DFT results

orthorhombic YIrGe2 (space group Immm, orthorhombic), r2SCAN-relaxed structure, a < b < c
functional: r2SCAN with spin–orbit coupling
ρ₀λ product along a (constant mean free path approximation): 13.3 ×10⁻¹⁶ Ω m²
ρ₀λ product along b (constant mean free path approximation): 61.5 ×10⁻¹⁶ Ω m²
product of bulk resistivity and electron mean free path for current along c, with constant mean free path: 49.8 ×10⁻¹⁶ Ω m²
ρ×λ figure of merit (constant mean free path, from the isotropic average of the conductivity tensor): 27.0 ×10⁻¹⁶ Ω m²

HfSb (space group Cmcm), r2SCAN structure, axes a < b < c
functional: HSE06 hybrid DFT
ρ₀λ product along a (constant mean free path approximation): 26.9 ×10⁻¹⁶ Ω m²
ρ₀λ product along b (constant mean free path approximation): 32.0 ×10⁻¹⁶ Ω m²
product of bulk resistivity and electron mean free path for current along c, with constant mean free path: 27.1 ×10⁻¹⁶ Ω m²
ρ×λ figure of merit (constant mean free path, from the isotropic average of the conductivity tensor): 28.5 ×10⁻¹⁶ Ω m²

cubic La5Ru3Al2 (space group I2_13, cubic), structure optimized with r2SCAN
functional: DFT (PBEsol)
ρλ at constant λ: 33.0 ×10⁻¹⁶ Ω m²

L21 ScCu2In
functional: DFT (PBEsol)
remark: not checked against measurements
ρλ at constant λ: 13.2 ×10⁻¹⁶ Ω m²

orthorhombic La4Al5Br2 (space group Cmmm, orthorhombic), r²SCAN geometry, c < a < b setting
functional: r2SCAN meta-GGA
ρ₀λ product along a (constant mean free path approximation): 67.7 ×10⁻¹⁶ Ω m²
ρ₀λ product along b (constant mean free path approximation): 59.0 ×10⁻¹⁶ Ω m²
product of bulk resistivity and electron mean free path for current along c, with constant mean free path: 33.4 ×10⁻¹⁶ Ω m²
ρ×λ figure of merit (constant mean free path, from the isotropic average of the conductivity tensor): 48.7 ×10⁻¹⁶ Ω m²

D023 zirconium trialuminide, Strukturbericht D0_23
functional: HSE06 hybrid DFT
remark: not checked against measurements
ρ₀λ product along a (constant mean free path approximation): 16.3 ×10⁻¹⁶ Ω m²
product of bulk resistivity and electron mean free path for current along c, with constant mean free path: 31.2 ×10⁻¹⁶ Ω m²
ρλ averaged over directions at constant λ: 19.4 ×10⁻¹⁶ Ω m²

Ti2Ga3 (space group P4/m), r2SCAN structure
functional: HSE06 hybrid DFT
ρ₀λ product along a (constant mean free path approximation): 14.0 ×10⁻¹⁶ Ω m²
product of bulk resistivity and electron mean free path for current along c, with constant mean free path: 20.0 ×10⁻¹⁶ Ω m²
ρ×λ figure of merit (constant mean free path, from the isotropic average of the conductivity tensor): 15.6 ×10⁻¹⁶ Ω m²

tetragonal divanadium hydride (V2H) (space group I4_1/amd, tetragonal), structure optimized with r2SCAN
functional: DFT (PBEsol)
ρ₀λ product along a (constant mean free path approximation): 6.63 ×10⁻¹⁶ Ω m²
product of bulk resistivity and electron mean free path for current along c, with constant mean free path: 10.8 ×10⁻¹⁶ Ω m²
ρ×λ figure of merit (constant mean free path, from the isotropic average of the conductivity tensor): 7.61 ×10⁻¹⁶ Ω m²